Crystal, Space group, Theory, Result
monoclinic lanthanum vanadium trioxide, -, r²SCAN+U shifted to the HSE06 gap, refractive index extrapolated to infinite wavelength 2.26; electronic contribution to the dielectric constant 5.13; real part of the complex refractive index at 589 nm 2.39; birefringence in the long-wavelength limit 0.214; optical birefringence at 589 nm 0.392; Abbe value 8.3
SrNbH₅, No. 58, r²SCAN shifted to the HSE06 gap, refractive index extrapolated to infinite wavelength 4.59; birefringence in the long-wavelength limit 5.132
Rb₃Fe₂H₉, No. 194, r²SCAN shifted to the HSE06 gap, refractive index extrapolated to infinite wavelength 1.76; electronic contribution to the dielectric constant 3.11; real part of the complex refractive index at 589 nm 1.83; birefringence in the long-wavelength limit 0.361; optical birefringence at 589 nm 0.511; Abbe value 9.6
FrCuMnF₆, No. 2, r²SCAN+U shifted to the HSE06 gap, refractive index extrapolated to infinite wavelength 1.60; electronic contribution to the dielectric constant 2.57; real part of the complex refractive index at 589 nm 1.64; birefringence in the long-wavelength limit 0.034; optical birefringence at 589 nm 0.037; Abbe value 23